CuSiZn₂ (space group Pmm2); DFT-PBEsol; longitudinal sound velocity vl (polycrystalline): 3.912 km/s; polycrystalline shear wave velocity: 1.178 km/s; Debye characteristic temperature from elastic data: 168.0 K
As₄Ge₂MgZn (space group I-4); PBEsol+D3(BJ); longitudinal sound velocity vl (polycrystalline): 4.794 km/s; polycrystalline shear wave velocity: 2.525 km/s; Debye characteristic temperature from elastic data: 294.7 K
FeSn₃Ti₂ (space group Cmmm); DFT-PBEsol (remark: not the ground state); longitudinal sound velocity vl (polycrystalline): 4.830 km/s; polycrystalline shear wave velocity: 2.640 km/s; Debye characteristic temperature from elastic data: 322.1 K
HgMg₃Te₄ (space group P-43m); PET-OMAD-S (machine-learned potential); longitudinal sound velocity vl (polycrystalline): 3.224 km/s; polycrystalline shear wave velocity: 1.334 km/s; Debye characteristic temperature from elastic data: 139.2 K